A Zn atom (bonded to 5 O; 2.50 Å from the defect) at interstitial H (charge -1; as a hydroxyl; nearest metals Zn at 2.3 Å, Zn at 2.4 Å, Zn at 2.5 Å, Zn at 2.5 Å and Zn at 2.5 Å) in amorphous In-Zn oxide (In:Zn = 1:3) was studied in DFT-r2SCAN (remark: not checked against measurements; a learned potential made the glass; it may ionize in a larger cell; metals trap two of the electrons, and in HSE06 such forms are almost never as stable as charge +1; without the cell's charged background, about 0.2 eV higher per unit of positive charge; with the core hole its sign may differ), where its initial-state Zn 1s binding-energy shift (relative to its element's mean in the defect-free film) equals -0.26 eV and its initial-state Zn 1s binding-energy shift (relative to the same atom without the defect) equals 0.10 eV.

As on N's site next to Ca on Ga's site in wurtzite GaN in P63mc (charge 0, spin 1/2, about C3v symmetry, nucleus: Ga with 4 N at 1.92 to 2.02 Å, 5.06 Å from the atom with the most spin, mean of 3 alike) was studied in DFT-HSE06, where its quadrupole coupling eQVzz/h of ⁶⁹Ga equals 16.2 MHz, its field-gradient asymmetry η equals 0.38, its net spin on the atom (in its Voronoi cell) equals 0.001 electrons, its net p spin on the atom (in its PAW sphere) equals 0.001 electrons and its net d spin on the atom (in its PAW sphere) equals 0.001 electrons.